When a Re_{In} center in Al1 As4 In3 (P-43m, cubic) (alloy with an ordered atomic arrangement) is calculated with r2SCAN+rVV10, the Bader charge of the Re atom (defect charge +2) is 0.57 e, the Bader charge of the Re atom (defect charge +1) is 0.51 e and the Bader charge of the Re atom (defect charge 0) is 0.43 e.